First-principles data

DFT-r2SCAN predicts that TiMnPdAl in F-43m has a magnetic moment per atom of 0.00 μB/atom. PBEsol+DMFT at 600 K with a fixed double counting, paramagnetic gives Fe$_2$CoRh in Fm$\bar{3}$m (double counting: fixed, kelvin: 600) a DMFT bandgap E$_g$ in the PM phase of 0.0 eV, a largest persistent on-site moment along one axis in the paramagnetic DMFT solution of 2.6 μB and a maximum DMFT instantaneous local moment √⟨m_z²⟩ of 2.84 μB. DFT-HSE06 gives BaY$_2$MgO$_5$ in Immm a theoretical lowest direct bandgap of 4.48 eV. a learned potential, in random cells that it relaxed and DFT didn't gives MgPd$_3$HgIn in P3m1 (pair: Hg In) an ordering energy from a machine-learned potential of 2 meV per atom.